Computed values

With r2SCAN+D3(BJ), we obtain for YB$_{2}$C (space group Pbam) a formation enthalpy of -0.67 eV/atom.
With OFR2, we obtain for Hf$_{3}$Nb$_{3}$CoSb$_{2}$ (space group P-62m) a formation enthalpy of -0.33 eV/atom.